Calculated properties

crystal & space group & system & functional & result & experiment \\
\hline
Pt$_5$GaAs & P4/mmm & - & r2SCAN & shear modulus 66 GPa; Young's modulus 180 GPa & - \\
NbZnGaAl & I$\bar{4}$m2 & - & r2SCAN & net moment 0.0 μB/atom & - \\
GaAlTe$_2$ & Cm & nonmagnetic calculation & r²SCAN+rVV10 & density 4.66 g/cm³; cohesive energy 3.37 eV/atom & - \\
tungstia (WO$_3$) & Pnma & (010) slab & r2SCAN & ionization energy 9.0 eV & - \\
Lu$_2$NiSb$_2$ & R3m & H$_{\mathrm{i}}$ & r2SCAN & binding energy of one added H atom -0.73 eV; volume that one added H atom takes up 2.5 Å³; change of the cell's net moment with one H atom added 0.00 μB & - \\
NiPtGe$_2$ & Pmn2$_1$ & - & r2SCAN & density 11.06 g/cm³; energy above competing phases 24 meV/atom; cohesive energy 4.88 eV/atom; states at Fermi level 0.30 per eV per atom & - \\
SrMgSi$_2$S$_6$ & I4/mcm & - & r²SCAN+rVV10 & net moment 0.0 μB/atom & - \\
carborundum (SiC) & Pbam & - & r²SCAN+rVV10 & shear modulus 190 GPa; Young's modulus 445 GPa & SiC (phase not stated): shear modulus = 168 GPa (298 K), Young's modulus = 440 GPa (298 K) \\
(101) LaAgTa$_2$O$_7$ surface & P4$_1$22 & - & r2SCAN & surface energy 1.4 J/m2 & - \\
ScNb$_3$Mo$_2$N$_6$ & P$\bar{6}$ & - & r2SCAN & density 7.83 g/cm³; energy above competing phases 62 meV/atom; cohesive energy 6.47 eV/atom; states at Fermi level 0.03 per eV per atom & - \\
LiAuGa2O4 & P-3m1 & - & r2SCAN & calculated band gap 1.0 eV & - \\
Mg$_7$Cu$_8$CdP$_8$ & Pm & - & the study of doping limits (r²SCAN, against HSE06's band edges) & p-type doping limit above the valence-band top -0.61 eV & - \\